Calculated properties

## Al0.8Si0.2O0.97N0.42 on 4H-SiC
DFT-r2SCAN results
remark: a learned potential made the glass
insulator mass density ρ: 2.76 g/cm3
gate dielectric optical permittivity ε_opt: 2.94

## R-3 CaSnF6(01-12) on Fm-3m CaF2(110)
r2SCAN+rVV10 with HSE06 band edges results
valence band offset of CaSnF6 with respect to CaF2: -0.717 eV
conduction band offset of CaSnF6 with respect to CaF2: -2.24 eV

## cubic Al(111)/cubic GaSb(111)B, lattice match 4
r2SCAN+rVV10 results
remark: this method failed a lab check: work of separation
ideal work of separation (W_sep): 0.986 J/m²

## Ba/InAs(110) Schottky contact
DFT-r2SCAN results
specific interfacial energy: -2.47 J/m²

## WTe3O12 [R-3c, rhombohedral]
r2SCAN+rVV10 results
K_0: 106 GPa

## cubic RbF(100)/tetragonal SrZnF4(001)
r2SCAN+rVV10 results
ideal work of separation (W_sep): 0.594 J/m²
shortest interatomic distance across the interface: 2.43 Å
interface dipole potential step ΔV: -1.83 eV

## P-6m2 GaSe(0001) on R-3c Ba3W2O9(11-23)
r2SCAN+rVV10 results
ideal work of separation (W_sep): 0.234 J/m²
shortest interatomic distance across the interface: 2.93 Å
interface dipole potential step ΔV: -0.0457 eV

## orthorhombic Ni2Si(100)/cubic BAs(110)
r2SCAN+rVV10 results
remark: this method failed a lab check: work of separation
ideal work of separation (W_sep): 2.24 J/m²